{"formula": "Cu2MgGeSe4", "sg": "I-4", "xc": "r2SCAN", "formation energy [eV per atom]": -0.6}